DFT results

formula	system	method	remark	final translational energy E_f of scattered He [eV]	retained energy fraction of reflected He [%]	polar exit angle θ_f of scattered He, measured from the normal [°]	lab-frame scattering angle of reflected He w.r.t. its incident direction [°]
rearranged configuration of F- and NH-bearing amorphous Si3N4	one impact of a neutral 25 eV He atom, incidence normal to the surface, impact site 0.1 Å from the uppermost Si atom, passing 0.69 Å from F sitting 0.6 Å above the top and 0.10 Å from Si sitting 0.8 Å below the top, target at 0 K	r2SCAN molecular dynamics	not checked against measurements; one trajectory, not a mean; a learned potential made the glass	11.02	44.1	62	118